r2SCAN meta-GGA gives Sn2CN4 [Aea2, orthorhombic] a volume of 19.0 Å³/atom.
HSE06 hybrid DFT predicts that cubic CdO2 [Pa-3] has a highest zone-centre vibration of the computed cell of 949.5 cm⁻¹.
rev-vdW-DF2 gives hexagonal Pd2Ge (-2% biaxial strain in the (0001) plane) a density of states within about 0.2 eV of the Fermi level of 0.224 states/eV per atom, an energy relative to the unstrained cell of 4.246 meV/atom and a mean in-plane stress, positive in tension of -2.277 GPa.
HSE06 hybrid DFT predicts that Au2ZnSiS2Se2 [C2] has a volume of 22.6 Å³/atom.
r2SCAN meta-GGA predicts that InAl2P2Sb [P3m1] (+2.4% biaxial strain in the (0001) plane) has an energy relative to the unstrained cell of 11.59 meV/atom and a mean in-plane stress, positive in tension of 3.057 GPa.
HISS predicts that HfTiSi [P4/nmm, tetragonal] (+1.6% uniaxial strain along [110]) has a computed band gap of 0.00 eV.
vdW-DF-cx gives NaCuInGaTe4 [I-4, tetragonal] a hole mass (harmonic mean over directions) of 0.174 m_e.
HSE06 hybrid DFT gives Ca3Ag [P-6m2, hexagonal] a bulk modulus of 20 GPa.